Simulation summary

Within r2SCAN, NbRh2Au (space group Pmmn) is found to have an absorption cross section per unit volume of a small sphere in water from 400 to 700 nm of 8.0 μm²/μm³ and an absorption cross section per unit volume of a small sphere in water from 700 to 1350 nm of 3.5 μm²/μm³.
Within r2SCAN, MgNi6As3P (space group P-6m2, hexagonal) is found to have an absorption cross section per unit volume of a small sphere in water from 400 to 700 nm of 18 μm²/μm³ and an absorption cross section per unit volume of a small sphere in water from 700 to 1350 nm of 6.8 μm²/μm³.
Zr5TaSb2 (space group I4/mcm) was studied in r2SCAN, where its absorption cross section per unit volume of a small sphere in water from 400 to 700 nm equals 15 μm²/μm³ and its absorption cross section per unit volume of a small sphere in water from 700 to 1350 nm equals 4.7 μm²/μm³.
Within r2SCAN, Sr2PdGa4Ge3 (space group P-4m2) is found to have an absorption cross section per unit volume of a small sphere in water from 400 to 700 nm of 14 μm²/μm³ and an absorption cross section per unit volume of a small sphere in water from 700 to 1350 nm of 4.7 μm²/μm³.
AgGa5Al4 (space group C2/m) was studied in r2SCAN, where its absorption cross section per unit volume of a small sphere in water from 400 to 700 nm equals 5.6 μm²/μm³ and its absorption cross section per unit volume of a small sphere in water from 700 to 1350 nm equals 1.7 μm²/μm³.
Within r2SCAN, BaNi2Al9 intermetallic (space group P6/mmm, hexagonal) is found to have an absorption cross section per unit volume of a small sphere in water from 400 to 700 nm of 10 μm²/μm³ and an absorption cross section per unit volume of a small sphere in water from 700 to 1350 nm of 3.6 μm²/μm³.
Within r2SCAN, nickel zinc germanide (Ni8ZnGe2) (space group C2/m, monoclinic) is found to have an absorption cross section per unit volume of a small sphere in water from 400 to 700 nm of 21 μm²/μm³ and an absorption cross section per unit volume of a small sphere in water from 700 to 1350 nm of 4.7 μm²/μm³.
BaPt5 intermetallic (space group P6/mmm, hexagonal) was studied in r2SCAN, where its absorption cross section per unit volume of a small sphere in water from 400 to 700 nm equals 15 μm²/μm³ and its absorption cross section per unit volume of a small sphere in water from 700 to 1350 nm equals 4.4 μm²/μm³.